DFT results

With r2SCAN meta-GGA, we obtain for Y3Ni7Al2 (R-3m, #166) a permittivity at 633 nm (ε1) of -9.8 and a permittivity at 633 nm (ε2) of 18. With r2SCAN meta-GGA, we obtain for LaCo3Si7 (R-3c, #167) a permittivity at 633 nm (ε1) of 17 and a permittivity at 633 nm (ε2) of 22. Calculations on Ti2Nb3Sn2 (C2/m, #12) with r2SCAN meta-GGA yield a permittivity at 633 nm (ε1) of 2.4 and a permittivity at 633 nm (ε2) of 25. With r2SCAN meta-GGA, we obtain for Nb2V3Si (R-3m, #166) a permittivity at 633 nm (ε1) of 1.5 and a permittivity at 633 nm (ε2) of 35.